According to PBEsol, tetragonal Sc₅TiW₂Zn₄ [I4mm] (remark: doubtful: the cell and its end members may not have kept one structure) has an excess enthalpy over a mechanical mixture of P4/mmm Ti₃WZn₂ and P4/mmm Sc₃WZn₂ of -16.30 meV atom⁻¹.